{"formula": "H-covered Si₀.₅Ge₀.₅(100)-(2×1) in which both atoms of every dimer carry one H each", "case": "reaction Ge-H* + GeH4 → Ge-GeH3* + H2, in-plane cell area 1.22 nm², pressure of the gas 10 Pa", "xc": "transition-state theory on HSE06-D3(BJ)//r2SCAN+rVV10", "remark": "r2SCAN+rVV10 missed its lab check on sticking probabilities; one random arrangement of the alloy", "log10 of the net turnover frequency in s⁻¹ at 150 °C, neglecting competing reactions": -18.7, "log10 of the net turnover frequency in s⁻¹ at 250 °C, neglecting competing reactions": -14.7, "log10 of the net turnover frequency in s⁻¹ at 350 °C, neglecting competing reactions": -11.9, "log10 of the net turnover frequency in s⁻¹ at 450 °C, neglecting competing reactions": -9.9}
{"formula": "a-SiO₂ slab with 4.1 surface OH per nm²", "case": "reaction O-H* + RuO4 → O-RuO3(OH)*, in-plane cell area 1.45 nm², pressure of the gas 10 Pa", "xc": "transition-state theory on optB88-vdW//r2SCAN+rVV10", "remark": "r2SCAN+rVV10 missed its lab check on sticking probabilities; one patch of a glass that a learned potential made; the slab has a lower form", "Ea(from adsorbed state, 250 °C) in the Arrhenius rate law [eV]": 1.09, "base-10 logarithm of the unimolecular rate constant from the adsorbed state in s⁻¹ at 250 °C": 0.5, "common logarithm of the rate coefficient for the reverse process (per second) at 250 °C": 12.1, "log10 of the forward rate per site in s⁻¹ at 250 °C, ignoring the reverse reaction": -4.8}
{"formula": "substitutional Co on the Al site at the Σ3 (111)[1-10] symmetric tilt grain boundary of CsCl-type RhAl", "case": "one solute per 0.61 nm² of boundary area", "xc": "r2SCAN", "remark": "not checked against measurements; the fracture surfaces are metastable", "change in Griffith work of interfacial separation per solute atom (Rice-Wang, negative if embrittling), solute kept at the site where cleavage finds it [eV]": 0.55, "change in ideal work of separation per area, solute remaining where cleavage leaves it [J/m2]": 0.14, "FS segregation energy of the solute from a substitutional site in bulk RhAl, solute remaining at the site exposed by cleavage (negative = bound) [eV]": 0.29}
{"formula": "rhombohedral Mg₂Ni₃P", "sg": "R-3m, no. 166", "case": "geometry optimized at the r²SCAN level", "xc": "r2SCAN + Boltzmann transport with a constant mean free path", "remark": "not checked against measurements", "transverse orbital magnetoresistance ratio averaged over three axes for field times mean free path of 100 T nm [%]": 1.3, "transverse orbital magnetoresistance ratio averaged over three axes for field times mean free path of 1000 T nm [%]": 40, "three-axis-averaged longitudinal orbital magnetoresistance at Bλ = 100 T·nm [%]": 0.91, "three-axis-averaged longitudinal orbital magnetoresistance at Bλ = 1000 T·nm [%]": 24}
{"formula": "the reactant complex of the gas-phase protolysis RhCl(CO)2 + N2H4 → Rh(NH2NH)(CO)2 + HCl", "case": "singlet", "xc": "r2SCAN-D4//ωB97X-D3(BJ)", "remark": "not checked against measurements", "enthalpy relative to the separated reactants at 298 K [kJ/mol]": -162.0}
{"formula": "amorphous In-Zn oxide (In:Zn = 1:3)", "case": "In atom (bonded to 5 O; to 6 O without the defect; 2.43 Å from the defect) at an O vacancy holding one H (charge +1; as H on metal; the missing O was bonded to 2 In and 2 Zn; nearest metals Zn at 1.8 Å, In at 2.2 Å, In at 2.4 Å, Zn at 2.6 Å and Zn at 3.0 Å)", "xc": "LAK on r2SCAN geometries", "remark": "such values missed their lab check, which had only other elements; a learned potential made the glass", "C_Q(¹¹⁵In) [MHz]": -118}
{"formula": "random bcc Mo0.5Ta0.5 alloy", "xc": "r2SCAN", "average net Bader charge of Mo [e]": -0.31, "average net Bader charge of Ta [e]": 0.31}
{"formula": "cubic calcium fluoride", "case": "silicon substitutional on calcium (Si_{Ca})", "xc": "r2SCAN with HSE06 band edges", "remark": "a charge may not be stable; an unsure finite-size correction; the host's gap may be too narrow", "(3-/4-) thermodynamic transition level above the valence band edge [eV]": 9.19, "(3-/4-) thermodynamic transition level below the conduction band edge [eV]": 0.26}
{"formula": "electron-attachment-induced cleavage of vapor-phase RuO₂Br into neutral RuOBr and the atomic oxygen anion", "xc": "ωB97M-V//ωB97X-D3(BJ)", "remark": "not checked against measurements; unsure, as CCSD(T) disagrees; a ground state's spin is unsure", "0 K thermochemical threshold energy [eV]": 3.15}
{"formula": "gas-phase silylation Cu(acac)2 + SiH4 → Cu(SiH3)(acac) + Hacac", "case": "Hacac: acetylacetone (enol), acac: acetylacetonate", "xc": "transition-state theory with Eckart tunneling on ωB97M-V//ωB97X-D3(BJ)", "remark": "not checked against measurements", "log10(k∞/k_coll) at 100 °C": -24.2, "log10(k∞/k_coll) at 200 °C": -19.8, "log10(k∞/k_coll) at 300 °C": -16.9, "log10(k∞/k_coll) at 400 °C": -14.8}
{"formula": "free-standing HfO₂ slab (parent phase: monoclinic P21/c, orientation: (110), cation layers: 5)", "case": "clean surface", "xc": "HSE06 on r2SCAN+rVV10 geometries", "remark": "not checked against measurements", "surface energy (mean of both faces) [J/m2]": 1.73, "relative energy with the bulk monoclinic (P21/c) phase set to zero [meV per cation]": 816.4, "absolute electrostatic potential energy difference between the vacuum regions on either side of the slab [eV]": 0.04}
{"formula": "a-In–Ga–Zn–O with cation ratio In:Ga:Zn = 1:3:2", "case": "Ga atom (bonded to 4 O at 1.86 to 1.89 Å), defect-free quenched configuration #7", "xc": "HSE06 on r2SCAN geometries", "remark": "such values missed their lab check; a learned potential made the glass", "⁷¹Ga quadrupole coupling constant (C_Q) [MHz]": -12.0}